First-principles data

amorphous HfO2 covered by crystalline CdW, with 7 O/nm² at the interface was studied in r2SCAN with HSE06 band edges (remark: a learned potential made the glass; doubtful), where its p-SBH equals 3.393 eV.
amorphous Al2O3 covered by crystalline Ru3Os, with 4.5 O/nm² at the interface was studied in r2SCAN with HSE06 band edges (remark: a learned potential made the glass; doubtful), where its p-SBH equals 3.216 eV.
amorphous HfO2 covered by crystalline AlRu, with 2 O/nm² at the interface was studied in r2SCAN with HSE06 band edges (remark: a learned potential made the glass; doubtful), where its p-SBH equals 3.701 eV.
Within r2SCAN with HSE06 band edges, amorphous HfSiO4 covered by Mo3Ni (remark: a learned potential made the glass; doubtful) is found to have a p-SBH of 4.42 eV.
Within r2SCAN with HSE06 band edges, amorphous ZrO2 covered by La3Pd (remark: a learned potential made the glass; doubtful) is found to have a p-SBH of 4.345 eV.
Within r2SCAN with HSE06 band edges, amorphous ZrO2 covered by crystalline CuW, with 2 O/nm² at the interface (remark: a learned potential made the glass; doubtful) is found to have a p-SBH of 3.775 eV.
Within r2SCAN with hybrid band edges, amorphous BaSiO3 on a GaN substrate (remark: a learned potential made the glass) is found to have a valence band offset (barrier for holes) of 1.332 eV.
Within r2SCAN with hybrid band edges, amorphous Zr0.7Mg0.3O1.7 on a 4H-SiC substrate (remark: a learned potential made the glass) is found to have a valence band offset (barrier for holes) of 2.272 eV.
Within r2SCAN with HSE06 band edges, amorphous HfO2 covered by crystalline ScVN2, with 7 O/nm² at the interface (remark: a learned potential made the glass; doubtful) is found to have a p-SBH of 2.811 eV.
Within r2SCAN with HSE06 band edges, amorphous Al2O3 covered by crystalline Zr3HfC4, with 7 O/nm² at the interface (remark: a learned potential made the glass; doubtful) is found to have a p-SBH of 4.363 eV.
Within r2SCAN with HSE06 band edges, amorphous Al2O3 covered by crystalline Cr3Ir (remark: a learned potential made the glass; doubtful) is found to have a p-SBH of 3.85 eV.
Within r2SCAN with hybrid band edges, amorphous Ga0.5Y0.5O0.91N0.39 on a 4H-SiC substrate (remark: a learned potential made the glass) is found to have a valence band offset (barrier for holes) of 1.196 eV.
Within r2SCAN with HSE06 band edges, W3Ni on amorphous HfO2 (remark: a learned potential made the glass; doubtful) is found to have a p-SBH of 3.904 eV.
Within r2SCAN with HSE06 band edges, FeNi on amorphous SiO2 (remark: a learned potential made the glass; doubtful) is found to have a p-SBH of 4.875 eV.
amorphous HfO2 covered by crystalline W3Mo, with 2 O/nm² at the interface was studied in r2SCAN with HSE06 band edges (remark: a learned potential made the glass; doubtful), where its p-SBH equals 3.961 eV.
P6/mmm LaCu2(0001) on P21/c Bi2O3(010) was studied in r2SCAN+rVV10 with HSE06 band edges (remark: this method failed a lab check: a barrier's change between two metals on one substrate), where its p-SBH equals 2.49 eV.
amorphous Si0.9B0.1O0.78N0.78 on a 4H-SiC substrate was studied in r2SCAN with hybrid band edges (remark: a learned potential made the glass), where its valence band offset (barrier for holes) equals 0.845 eV.
Within r2SCAN with HSE06 band edges, amorphous Al2O3 covered by largely disordered La, with 2 O/nm² at the interface (remark: a learned potential made the glass; doubtful) is found to have a p-SBH of 5.089 eV.
Within r2SCAN with HSE06 band edges, amorphous HfSiO4 covered by crystalline Ru3Be (remark: a learned potential made the glass; doubtful) is found to have a p-SBH of 3.897 eV.
amorphous SiO2 covered by PtRu was studied in r2SCAN with HSE06 band edges (remark: a learned potential made the glass; doubtful), where its p-SBH equals 4.314 eV.
amorphous ZrO2 covered by Bi3Mn was studied in r2SCAN with HSE06 band edges (remark: a learned potential made the glass; doubtful), where its p-SBH equals 3.586 eV.
amorphous SiO2 covered by Ta3Ba was studied in r2SCAN with HSE06 band edges (remark: a learned potential made the glass; doubtful), where its p-SBH equals 6.224 eV.
amorphous Al2O3 covered by BaNb was studied in r2SCAN with HSE06 band edges (remark: a learned potential made the glass; doubtful), where its p-SBH equals 5.165 eV.
Within r2SCAN with HSE06 band edges, amorphous HfO2 covered by crystalline MoRu, with 4.5 O/nm² at the interface (remark: a learned potential made the glass; doubtful) is found to have a p-SBH of 3.433 eV.